First-principles data

[r2SCAN] amorphous InGaZnO4, Zn atom (bonded to 4 O; 3.40 Å from the defect) at an O vacancy holding one H (charge +1; as H on metal; the missing O was bonded to 1 In and 2 Zn; nearest metals Zn at 2.0 Å, In at 2.1 Å, Zn at 2.3 Å, Ga at 2.8 Å and Ga at 3.0 Å) (remark: not checked against measurements; a learned potential made the glass; without the cell's charged background, about 0.2 eV higher per unit of positive charge; with the core hole its sign may differ): initial-state chemical shift of the Zn 1s binding energy from its mean in the defect-free film = 0.18 eV, initial-state Zn 1s core-level shift (CLS) from the same atom's binding energy in the pristine structure = 0.07 eV
[r2SCAN] amorphous mixed oxide of indium, gallium and zinc in the atomic proportions 2:2:1, Zn atom (bonded to 4 O and 1 H; to 4 O without the defect; 1.81 Å from the defect) at interstitial H (charge -1; as H on metal; nearest metals Ga at 1.7 Å, Zn at 1.8 Å, Zn at 2.7 Å, Ga at 3.0 Å and Ga at 3.1 Å) (remark: not checked against measurements; a learned potential made the glass; usually not the lowest form at this charge; without the cell's charged background, about 0.2 eV higher per unit of positive charge; with the core hole its sign may differ): initial-state chemical shift of the Zn 1s binding energy from its mean in the defect-free film = -0.15 eV, initial-state Zn 1s core-level shift (CLS) from the same atom's binding energy in the pristine structure = 0.10 eV
[r2SCAN] amorphous In-Ga-Zn oxide (In:Ga:Zn = 3:1:2), Zn atom (bonded to 4 O; 3.53 Å from the defect) at an O vacancy (charge 0; the missing O was bonded to 1 In, 1 Ga and 2 Zn; nearest metals Ga at 1.7 Å, In at 1.9 Å, Zn at 2.4 Å, Zn at 2.9 Å and Zn at 2.9 Å) (remark: not checked against measurements; a learned potential made the glass; includes a lasting rearrangement of the glass; with the core hole its sign may differ): initial-state chemical shift of the Zn 1s binding energy from its mean in the defect-free film = 0.14 eV, initial-state Zn 1s core-level shift (CLS) from the same atom's binding energy in the pristine structure = 0.06 eV
[r2SCAN] amorphous mixed oxide of indium, gallium and zinc in the atomic proportions 1:3:6, Zn atom (bonded to 5 O; 3.62 Å from the defect) at an O vacancy holding one H (charge +1; as H on metal; the missing O was bonded to 1 In, 1 Ga and 2 Zn; nearest metals Ga at 1.9 Å, Zn at 2.0 Å, Zn at 2.4 Å, In at 2.8 Å and Zn at 3.6 Å) (remark: not checked against measurements; a learned potential made the glass; without the cell's charged background, about 0.2 eV higher per unit of positive charge; with the core hole its sign may differ): initial-state chemical shift of the Zn 1s binding energy from its mean in the defect-free film = -0.03 eV, initial-state Zn 1s core-level shift (CLS) from the same atom's binding energy in the pristine structure = 0.05 eV
[r2SCAN] amorphous mixed oxide of indium, gallium and zinc in the atomic proportions 2:1:1, Zn atom (bonded to 4 O; 3.92 Å from the defect) at interstitial H (charge -1; as a hydroxyl; nearest metals Ga at 2.3 Å, Zn at 2.5 Å, In at 2.7 Å, In at 2.8 Å and Zn at 2.8 Å) (remark: not checked against measurements; a learned potential made the glass; it may ionize in a larger cell; metals trap two of the electrons, and in HSE06 such forms are almost never as stable as charge +1; includes a lasting rearrangement of the glass; without the cell's charged background, about 0.2 eV higher per unit of positive charge; with the core hole its sign may differ): initial-state chemical shift of the Zn 1s binding energy from its mean in the defect-free film = -0.12 eV, initial-state Zn 1s core-level shift (CLS) from the same atom's binding energy in the pristine structure = 0.17 eV
[r2SCAN] amorphous mixed oxide of indium, gallium and zinc in the atomic proportions 2:1:3, Zn atom (bonded to 4 O; 3.53 Å from the defect) at interstitial H (charge +1; as a hydroxyl; nearest metals In at 2.3 Å, Zn at 2.5 Å, In at 2.6 Å, Zn at 3.0 Å and In at 3.1 Å) (remark: not checked against measurements; a learned potential made the glass; without the cell's charged background, about 0.2 eV higher per unit of positive charge; with the core hole its sign may differ): initial-state chemical shift of the Zn 1s binding energy from its mean in the defect-free film = -0.20 eV, initial-state Zn 1s core-level shift (CLS) from the same atom's binding energy in the pristine structure = 0.06 eV
[r2SCAN] amorphous mixed oxide of indium, gallium and zinc in the atomic proportions 1:1:4, Zn atom (bonded to 4 O; 3.99 Å from the defect) at interstitial H (charge -1; as H on metal; nearest metals Zn at 1.6 Å, Zn at 1.8 Å, In at 2.9 Å, Zn at 3.0 Å and In at 3.3 Å) (remark: not checked against measurements; a learned potential made the glass; usually not the lowest form at this charge; without the cell's charged background, about 0.2 eV higher per unit of positive charge; with the core hole its sign may differ): initial-state chemical shift of the Zn 1s binding energy from its mean in the defect-free film = -0.10 eV, initial-state Zn 1s core-level shift (CLS) from the same atom's binding energy in the pristine structure = 0.11 eV
[r2SCAN] Ga-Zn-O in the amorphous phase (Ga:Zn at. ratio 2:1), Zn atom (bonded to 4 O; 3.80 Å from the defect) at an O vacancy (charge 0; the missing O was bonded to 3 Ga; nearest metals Ga at 1.4 Å, Ga at 1.6 Å, Ga at 2.3 Å, Zn at 3.2 Å and Ga at 3.3 Å) (remark: not checked against measurements; a learned potential made the glass; with the core hole its sign may differ): initial-state chemical shift of the Zn 1s binding energy from its mean in the defect-free film = -0.06 eV, initial-state Zn 1s core-level shift (CLS) from the same atom's binding energy in the pristine structure = 0.03 eV